[HSE06 on r2SCAN geometries] non-crystalline In-Ga oxide of metal composition In:Ga = 3:1, H atom (neighbours In at 1.87 Å (which has 5 O), In at 1.92 Å (5 O); nearest O at 2.31 and 2.58 Å) at an O vacancy with one H 3.2 Å away (charge 0; as H on metal; the missing O was bonded to 4 In; the metals nearest to the vacant site are In at 1.9 Å, In at 2.0 Å, In at 2.4 Å, In at 3.8 Å and In at 3.8 Å) (remark: a learned potential made the glass; it may ionize in a larger cell; this form is never the stable one in HSE06): net s spin on the atom (in its PAW sphere) = 0.005 electrons
[DD-RSH-CAM] InAl3As4 (P-43m), interstitial Fe, an ordered alloy (remark: a lower state may be missing; this method missed its lab check on levels): zero phonon line (hole capture at charge +1) = 1.48 eV, relaxation energy (hole capture at charge +1) = 0.35 eV, mean phonon energy (hole capture at charge +1) = 29 meV, lower bound on the Huang Rhys factor (hole capture at charge +1) = 12.1, classical barrier to nonradiative capture (hole capture at charge +1) = 0.89 eV, emission peak if radiative (hole capture at charge +1) = 1.12 eV
[r2SCAN] non-crystalline In-Zn oxide of metal composition In:Zn = 2:1, Zn atom (neighbours O at 1.94, 1.95 and 2.01 Å; H at 1.66 Å; nearest metal In at 2.94 Å; 1.66 Å from the defect) at an O vacancy with one H 4.4 Å away (charge -1; as H on metal; the missing O was bonded to 2 In and 2 Zn; the metals nearest to the vacant site are In at 1.8 Å, In at 2.0 Å, Zn at 2.2 Å, Zn at 3.2 Å and In at 3.5 Å) (remark: such values missed their lab check; a learned potential made the glass; the structure isn't a minimum in HSE06; it may ionize in a larger cell; metals trap two of the electrons, and in HSE06 such forms are almost never as stable as charge +1): quadrupole coupling C_Q of ⁶⁷Zn = 16.4 MHz, field-gradient asymmetry η = 0.36
[r2SCAN with half a core hole] amorphous In-Ga-Zn oxide (In:Ga:Zn = 2:1:3), O atom (neighbours Zn at 1.88 Å (which has 3 O), In at 2.07 Å (5 O), In at 2.15 Å (5 O), Zn at 2.22 Å (5 O)), defect-free, quenched sample 3, 1 eV broadening, energy scale calibrated to ZnO's measured peak (remark: such values missed their lab check; a learned potential made the glass): onset of the O K-edge absorption (where the cross-section reaches 0.25 Mb) = 531.67 eV, centroid of the O K-edge absorption (over 528 to 548 eV) = 538.77 eV, peak energy of the O K-edge absorption (1st of 2 peaks) = 534.4 eV, peak energy of the O K-edge absorption (2nd of 2 peaks) = 542.6 eV